DFT results

AgAsNa2Se4 (I-4, #82) by BEEF-vdW (remark: doubtful) => me* 0.26 mₑ
N2OTaY (Ima2, #46) by GGA-PBEsol => me* 0.44 mₑ
Ag2CaSe4Sn (I-42m, #121) by GGA-PBEsol => me* 0.10 mₑ
Au2HgCl2Br2 (C2) by LDA => me* 0.40 mₑ
Br5PRb2 (I4mm, #107) by GGA-PBEsol => me* 0.60 mₑ
AlGaSb5Y3 (R3m, #160) by r2SCAN+SOC => me* 0.07 mₑ
IrLiSnTi (F-43m, #216) by LDA => me* 0.84 mₑ
Br6CdTi (R-3, #148) by GGA-PBEsol => me* 1.22 mₑ
B2BaSe5Sr (P1, #1) by SG4 (remark: doubtful) => me* 1.24 mₑ
SrCa3Se8 (P2) by GGA-PBEsol (remark: doubtful) => me* 0.11 mₑ
NaBaSeF (P4/nmm) by N12 => me* 0.33 mₑ
PbMgSeTe (R3m) by SCAN (remark: doubtful) => me* 0.23 mₑ
NaPS2 (C2/c, #15) by r²SCAN (remark: doubtful) => me* 0.56 mₑ
BaPb2Te3 (P-3m1) by revTPSS => me* 0.19 mₑ
Cl4I2K2S (I4/m, #87) by GGA-PBEsol => me* 0.39 mₑ
ordered BeZn1.5Cd0.5SeSTe (P1, #1) by AK13 => me* 0.28 mₑ
ordered PbS0.5Se0.5 (I-42d, #122) by TASK (remark: doubtful) => me* 0.53 mₑ
Lu2C3N6 (C2/m) by LDA => me* 0.72 mₑ
CdMgS6Zn4 (P3m1, #156) by r2SCAN+D3(BJ) => me* 0.22 mₑ
scandium niobate (ScNbO4) (I41/a, #88) by GGA-PBEsol => me* 1.77 mₑ
ordered RbAuSe0.5S1.5 (Amm2, #38) by WC => me* 0.69 mₑ
CaSbO2Cl (P21/m) by GGA-PBEsol => me* 0.82 mₑ
ordered AcLuTe0.5S2.5 (Amm2, #38) by r2SCAN+D3(BJ)-ATM => me* 0.45 mₑ
K3LuBr6 (C2/m) by r²SCAN => me* 0.40 mₑ